PtNi2Y5 (I4/mcm, no. 140) by r2SCAN -> ρλ along the worst axis 33.0 ×10⁻¹⁶ Ω m², degree of spin polarization of the current -16 %
Al2CuZr (R-3m, no. 166) by r2SCAN -> ρλ along the worst axis 34.0 ×10⁻¹⁶ Ω m²
SnCuPt2 (Pmmn, no. 59) by r2SCAN -> ρλ along the worst axis 17.1 ×10⁻¹⁶ Ω m²
AuFe2Sc8 (C2/m, no. 12) by r2SCAN -> ρλ along the worst axis 59.2 ×10⁻¹⁶ Ω m²